DFT results

| crystal | space group | case | method | result |
|---|---|---|---|---|
| hexagonal Li3Sb | - | neutral V_Li (9-fold site), 24-atom simulation cell, +2.4% equibiaxial strain parallel to (0001) | PBEsol | average outward displacement of the defect's nearest neighbors -0.090 Å; maximum host-atom displacement Δr_max 0.146 Å |
| Mg4Zn4Te3Se5 | P1 | - | PET-OMat-S+D3(BJ) (machine-learned potential) | Hill shear modulus 17.80 GPa; modulus of elasticity (Hill average) 47.68 GPa; max. Γ phonon freq. (computed cell) 309.2 1/cm; enthalpy of mixing ΔH_mix from the Pm end members MgZnTe2 and MgZnSe2 11.73 meV per atom; Poisson's ratio from the Hill-averaged bulk and shear moduli 0.339; speed of sound (longitudinal, polycrystalline) 4.053 km s⁻¹ |
| ZrTiMoO6 | P1 | - | SCAN+rVV10 | net magnetization 0.2 μ_B/atom |
| HfPt9Sn2 | P4/mmm | Au substituting for Pt (site 3 of 4), 1 in 36 | optB88-vdW | DOS near EF (about ±0.4 eV) 0.293 states/eV per atom |